Calculated properties

Zr impurity at a Σ19 [1-10](331) symmetric tilt GB in fcc Cu, one solute per 1.11 nm² of boundary area by r²SCAN (remark: not checked against measurements) => free-surface segregation energy from a substitutional site in bulk Cu (negative if bound) (solute left where the cleavage finds it) -0.20 eV